Computed values

Q: What does HSE06 hybrid DFT give for a vanadium dopant on an Al site in aluminum nitride (AlN) (charge +1, spin 1/2, about Cs symmetry, nucleus: Al with 4 N at 1.87 to 1.93 Å, 3.07 Å from the atom with the most spin, mean of 2 alike) (remark: sensitive to the k-mesh; the isotropic part lacks core polarization)?
A: The aluminum-27 A-tensor principal value closest to zero is 12.8 MHz, the principal ²⁷Al hyperfine coupling of second-largest magnitude is 13.3 MHz and the aluminum-27 A-tensor principal value with the largest magnitude is 16.9 MHz.